DFT results

PW6B95-D3(BJ)//ωB97X-D3(BJ) predicts that the gas-phase ligand exchange SiH(CH3)3 + SiH2Cl2 → SiCl(CH3)3 + SiH3Cl (remark: not checked against measurements) has an enthalpy of the singlet transition state relative to the separated reactants at 298 K of 134.2 kJ/mol.